formula & space group & system & functional & result \\
\hline
ZrxSi1−xO2 (x = 0.975) & P21/c, no. 14 & configurationally random alloy & HSE06 hybrid DFT & energy gap Eg from the VBM to the CB valley at k ≈ (0.45, 0, 0.14) 5.26 eV \\
GeS1−xSex (x = 0.25) & Pnma, no. 62 & configurationally random alloy & HSE06 hybrid DFT & energy gap Eg from the VBM to the CB valley at k ≈ (0, 0.36, 0) 1.61 eV; energy gap Eg from the VBM to the CB valley at k ≈ (0, 0.48, 0.09) 1.67 eV; energy gap Eg from the VBM to the CB valley at k ≈ (0, 0.38, 0.22) 1.71 eV \\
BaSn0.5Zr0.5(PO4)2 & C2/m, no. 12 & configurationally random alloy & HSE06 hybrid DFT & energy gap to the conduction band edge at the zone-boundary point k = (0, 0, 0.5) 6.33 eV; energy gap Eg from the VBM to the CB valley at k ≈ (0.28, 0, −0.18) 6.39 eV \\
(BixSb1−x)2S3 (x = 0.25) & Pnma, no. 62 & configurationally random alloy & HSE06 hybrid DFT & energy gap Eg from the VBM to the CB valley at k ≈ (0, 0.26, 0) 2.10 eV; energy gap Eg from the VBM to the CB valley at k ≈ (0.33, 0, 0) 2.22 eV \\